Computed values

cubic NiAl (nickel monoaluminide) (Pm-3m), scandium diffusion by exchange with a vacancy, substituting for Al, as a complex with a vacant Al site
functional: PBEsol on r²SCAN geometries
remark: not checked against measurements; an upper bound; activation energies built on it missed their lab check
migration barrier (in all three dimensions): 2.12 eV
top of the highest hop in which the guest moves (above the lowest guest-vacancy pair): 1.25 eV

cubic RuAl (ruthenium aluminide) (Pm-3m), scandium diffusion by exchange with a vacancy, substituting for Al, as a complex with a vacant Al site
functional: RPBE on r²SCAN geometries
remark: not checked against measurements; a structure wasn't relaxed in its final electronic state; an upper bound; activation energies built on it missed their lab check
migration barrier (in all three dimensions): 3.06 eV
top of the highest hop in which the guest moves (above the lowest guest-vacancy pair): 2.74 eV